First-principles data

MACE-MPA-0 (machine-learned potential) run on Fe2RhCo (space group Fm-3m) finished: B0 = 216 GPa